Within ωB97M-V/SMD//B3LYP-D4, the wet-etch reaction in which aqueous HF2⁻ breaks the Ge-Ge bond of germanium modeled as a Ge(GeH3)(OH)2-GeH3 cluster (microsolvated by 2 additional H2O, c(etchant) = 1 mol/L, direct path without an adduct) (remark: this method missed its lab check) is found to have an electronic energy of the reactant complex relative to the separated reactants of -38.6 kJ/mol, an electronic energy of the first transition state relative to the separated reactants (Ge-F forms and Ge-Ge breaks) of 56.3 kJ/mol, an electronic energy of the intermediate relative to the separated reactants (with the bond broken and a new group on the center) of 49.5 kJ/mol, an electronic energy of the second transition state relative to the separated reactants (3 H transfers) of 85.2 kJ/mol and an electronic energy of the product complex relative to the separated reactants of -69.0 kJ/mol. the aqueous cleavage of the Si-N bond of SiCl(OH)2-NHSiH3 (a cluster model of nitride with leftover Cl) by HO2⁻ (keeping its O-O bond) (3 further explicit waters, etchant at 1 mol/L, associative path) was studied in ωB97M-V/SMD//B3LYP-D4 (remark: this method missed its lab check), where its electronic energy of the reactant complex relative to the separated reactants equals -86.6 kJ/mol, its electronic energy of the first transition state relative to the separated reactants (Si-O forms) equals -51.6 kJ/mol, its electronic energy of the first intermediate relative to the separated reactants (adduct) equals -107.0 kJ/mol, its electronic energy of the second transition state relative to the separated reactants (H transfer) equals -37.2 kJ/mol, its electronic energy of the second intermediate relative to the separated reactants (adduct) equals -72.1 kJ/mol and its electronic energy of the third transition state relative to the separated reactants (H transfer) equals -47.4 kJ/mol. the wet-etch reaction in which aqueous HF2⁻ breaks the Si-Si bond of silicon modeled as a Si(OH)3-SiH2SiH3 cluster (3 additional explicit water molecules, 1 M etchant, associative mechanism) was studied in ωB97M-V/SMD//B3LYP-D4 (remark: this method missed its lab check), where its electronic energy of the reactant complex relative to the separated reactants equals -58.5 kJ/mol, its electronic energy of the first transition state relative to the separated reactants (Si-F forms) equals -15.3 kJ/mol, its electronic energy of the intermediate relative to the separated reactants (adduct) equals -41.5 kJ/mol, its electronic energy of the second transition state relative to the separated reactants (Si-Si breaks and H transfer) equals -6.4 kJ/mol and its electronic energy of the product complex relative to the separated reactants equals -173.0 kJ/mol.